Simulation summary

formula & space group & functional & density [g/cm3] & avg. NN distance rNN [Å] & a [Å] & unit-cell edge length c [Å] & average nearest-neighbor distance at the 8-coordinate Ir site [Å] \\
\hline
Rh4IrAl5 & #123 & r²SCAN & 9.268 & 2.578 & 2.979 & 14.91 & 2.595 \\